Calculations on gaseous Si2Br6⁺ (doublet, cation of: hexabromodisilane) with ωB97X-D3(BJ) yield a Hirshfeld charge on each Br atom of 0.08 e, a Hirshfeld charge on each Si atom of 0.26 e, a Hirshfeld spin population on each Br atom of 0.09 and a Hirshfeld spin population on each Si atom of 0.22.